{"formula": "tetragonal As3CaRh4", "sg": "P4/mmm, no. 123", "xc": "DFT-r2SCAN", "states at the Fermi level [per eV per atom]": 0.40}
{"formula": "cubic Ni4RuZr", "sg": "F-43m, no. 216", "xc": "DFT-r2SCAN", "unscreened plasma energy of free electrons [eV]": 3.00, "lowest plasmon [eV]": 9.42, "plasmonic quality −ε1/ε2 at 633 nm": 0.07, "sunlight absorbed by an opaque piece [%]": 35, "daylight through a 10 nm film [%]": 17, "mean interband ε2 from 800 to 2500 nm": 68}